DFT results

AuTi4SbN2 (P-6m2), Sn at the Sb position (SnSb), on 1 of 4 sublattice sites by DFT (r2SCAN) => substitution energy -0.24 eV
InAg3La3 (P-1), Pb at the Ag position (PbAg) (next to 1 Ag, 1 In and 7 La), on 1 of 12 sublattice sites by SevenNet-0 (machine-learned potential) => substitution energy -0.77 eV
NbTa6N7 (Pm), Ti at the Ta position (TiTa) (site 2 of 3), on 1 of 12 sublattice sites by DFT (r2SCAN) => substitution energy -0.50 eV
skippenite (Bi2Se2Te) (R-3m), Pt substituting for Bi, 1 in 14 by r2SCAN+D3(BJ) (remark: doubtful) => substitution energy 1.22 eV
Ga3In2Sb5 (F222), Se at the Sb position (SeSb) (next to 4 In and 2 Sb), on 1 of 15 sublattice sites by PET-MAD-S 1.6 (machine-learned potential) => substitution energy -0.85 eV
BiTeO3I (P21/c), Sb substituting for Bi, 1 in 4 by r2SCAN+rVV10 (remark: doubtful: it includes the strain energy of another functional's geometry) => substitution energy 0.48 eV
Pb4Mg2S3Se3 (P1), As at the S position (AsS) (site 2 of 3), on 1 of 6 sublattice sites by GAM (remark: doubtful: it includes the strain energy of another functional's geometry) => substitution energy 1.93 eV
rhombohedral Bi (R-3m), Pb substituting for Bi, 1 in 32 by DFT (r2SCAN) (remark: doubtful) => substitution energy 0.23 eV
MgSeO4 (I-4), vanadium at the Se position, on 1 of 8 sublattice sites by r2SCAN+rVV10 (remark: doubtful: it includes the strain energy of another functional's geometry) => substitution energy -3.81 eV
IrGe4 (P3121), Pt at the Ir position (PtIr), on 1 of 6 sublattice sites by DFT (PBEsol) => substitution energy -0.02 eV
YLa2Sb2 (P4/mbm), Si at the Sb position (SiSb), on 1 of 16 sublattice sites by DFT (r2SCAN) => substitution energy 1.11 eV
CsCaHF2 (P4/mmm), Bi substituting for Ca, 1 in 6 by WC (remark: doubtful: it includes the strain energy of another functional's geometry) => substitution energy 6.20 eV